Formula  Space group  experimental value  Method  Result
PbCrPaO6  P312  -  r²SCAN shifted to the HSE06 gap  refractive index at 589 nm (E ⊥ c) 2.32; refractive index n in the crystallographic c direction at λ = 589 nm 2.21
Au1 K3 P2 Rb2  No. 194  -  r²SCAN+rVV10 shifted to the HSE06 gap  refractive index at 589 nm (E ⊥ c) 2.58; refractive index n in the crystallographic c direction at λ = 589 nm 4.49
Cs1 F6 Rb1 Te1  No. 143  -  r²SCAN shifted to the HSE06 gap  refractive index at 589 nm (E ⊥ c) 1.62; refractive index n in the crystallographic c direction at λ = 589 nm 1.55
Cs2 Mn3 Se4  No. 72  -  r²SCAN+rVV10 shifted to the HSE06 gap  refractive index along the a axis at 589 nm 2.32; nb(589 nm) 2.31; refractive index n in the crystallographic c direction at λ = 589 nm 2.22
CsKO  R3m  -  r²SCAN+rVV10 shifted to the HSE06 gap  refractive index at 589 nm (E ⊥ c) 1.98; refractive index n in the crystallographic c direction at λ = 589 nm 1.96
yttrium sulfide (Y2S3)  No. 167  Y2S3 (P21/m): refractive index = 2.61 (at 589 nm)  r²SCAN+rVV10 shifted to the HSE06 gap  refractive index at 589 nm (E ⊥ c) 2.47; refractive index n in the crystallographic c direction at λ = 589 nm 2.43
Na1 Sb1  No. 14  -  r²SCAN+rVV10 shifted to the HSE06 gap  index of refraction at 589 nm along a principal axis tilted 5° from a 3.88; nb(589 nm) 3.91; RI at 589 nm (close to the ab-plane normal) 4.02
KLiY2Cl8  P2/m  -  r²SCAN+rVV10 shifted to the HSE06 gap  index of refraction at 589 nm along a principal axis tilted 35° from a 1.68; nb(589 nm) 1.74; RI at 589 nm (39° from the c axis) 1.76